[r²SCAN] Ti₂Co₃Al (#123): near-Fermi-level density of states (DOS, window half-width ≈ 0.4 eV) = 0.416 states/eV per atom, near-EF spin polarization = 71.17 %, largest atomic spin magnetic moment = 1.337 μB
[HISS+SOC] Sc₈Ir₂Cu₃AuIn₂ (#6): near-Fermi-level density of states (DOS, window half-width ≈ 0.4 eV) = 0.429 states/eV per atom